Computed values

ligand-elimination step Mo(OH)* + H* → Mo* + H2O* on Mo(321)
functional: rev-vdW-DF2
remark: the saddle is only one stage's, and another may be higher; DFT didn't follow the whole path
Mo-O separation at the saddle point for the dissociating bond: 2.19 angstrom
transition-state O–H distance for the bond being formed: 1.27 angstrom
imaginary frequency of the transition state (magnitude, rigid slab): 1293 1/cm
total net Bader charge of the adsorbed species in the TS geometry: -0.27 e
zero-point energy correction to the forward activation energy: -0.10 eV